formula & space group & case & theory & D(E) averaged from about 0.2 eV below to about 0.2 eV above EF [states/eV per atom] \\
\hline
Sr-Mg-Ag compound SrMgAg5 & I-4m2, #119 & (001) biaxial strain, ε = -1% & r²SCAN-L & 0.388 \\